Compound; Symmetry; Case; Functional; Remark; Calculated band gap Eg [eV]
KInAg2F4; Pm; -; HSE06; -; 0.00
Al2PSb; R3m; (10-10) biaxial strain, ε = -3%; HSE06; -; 0.73
In2Ga3AlAs6; Pmm2; -; optB88-vdW; doubtful: the gap is so narrow that the bands may be crossed or inverted; 0.06
BSF; R3m; using the BSeF cell parameters; ωB97X; -; 9.83
In3PAsN; Imm2; -; r2SCAN; -; 0.00
SrGaAs; P3m1; using the SrGaSb cell parameters; HSE06; -; 0.80
YSc2In2N5; I4/mmm; -; HSE06; -; 1.66
LuTlTe2; R-3m; -; optB88-vdW; -; 0.67
V3CN2; Ima2; -; HSE06; -; 0.00
RuPt; Pm-3m; -; WC; -; 0.00
KS; P-6m2; -; LDA; -; 1.16
ZrPd5Ga; P4/mmm; -; HSE06; -; 0.00